According to r2SCAN+D3(BJ)-ATM, a neutral O monovacancy (V_O) in BaSrMgTaO6 (F-43m, #216) (40-atom cell, from the pure elements) has a formation energy of -0.15 eV.
According to r2SCAN meta-GGA, neutral antisite Sc on the Ni sublattice (Sc_Ni) in ScNi2P2 (scandium nickel phosphide) (I4/mmm, #139) (25-atom cell, from the pure elements) has a formation energy of 1.96 eV.
According to mBEEF, a neutral Au monovacancy (V_Au) (next to 1 Au and 2 Ga) in Sr2Au3Ga intermetallic (Pmm2, #25) (24-atom cell, from the pure elements) (remark: doubtful: it includes the strain energy of another functional's geometry) has a formation energy of 1.73 eV.
At the DFT (PBEsol) level, the neutral Li interstitial (Li_i) in Ca2GeP2 (Cmc2_1, #36) (30-atom cell, from the pure elements) shows a formation energy of 0.08 eV.
At the DFT (PBEsol) level, a neutral Zn interstitial (Zn_i) in Zn6SSe2Te3 (P3m1, #156) (36-atom cell, from the pure elements) shows a formation energy of 1.82 eV.
At the DFT (PBEsol) level, a neutral Cu monovacancy (V_Cu) in BaIrRhCu intermetallic (R3m, #160) (32-atom cell, from the pure elements) shows a formation energy of 1.10 eV.
According to SevenNet-0 (machine-learned potential), a neutral F monovacancy (V_F) (site 1 of 3) in BaTiF5 (barium titanium fluoride) (C2/c, #15) (42-atom cell, from the pure elements) has a formation energy of 5.71 eV.
According to PBEsol+D3(BJ), neutral antisite Ga on the In sublattice (Ga_In) (site 3 of 3) in In3Ga5As8 (indium gallium arsenide) (Pm, #6) (32-atom cell, from the pure elements) (remark: doubtful: it includes the strain energy of another functional's geometry) has a formation energy of -0.12 eV.